Crystal, Space group, Functional, Incompressibility [GPa]
ordered Hg₀.₂Cd₀.₈S, "R3m, No. 160", r2SCAN+rVV10, 63
BFe₆Ga₂, "Fm3̄m, No. 225", DFT-r2SCAN, 152
Sr₄Zn, "I4/mmm, No. 139", DFT-r2SCAN, 16
F₆PbZn₂, "P3̄1m, No. 162", DFT-r2SCAN, 76